## ZnInGaO4 (R3m), H on O's site, ordered model, (1 Ga + 3 Zn)-coordinated O site, charge +1, no free-carrier scattering, 1e20 defects/cm³
HSE06 (partly with r2SCAN force constants) + T-matrix and Boltzmann transport results
remark: the same calculation in r2SCAN missed its lab check on dopants that give free carriers; the real, disordered material conducts heat much less well
mean phonon-defect scattering rate at 1.5 THz (mass perturbation only): 0.020 ns⁻¹